- manganese(IV) oxide, (100) surface slab, about 9 Å thick: DFT-LDA (remark: not the ground state) magnetic moment per atom 1.0 μB per atom
- H4FeMnO4 (space group No. 10): HSE06 hybrid DFT (remark: not the ground state) magnetic moment per atom 0.9 μB per atom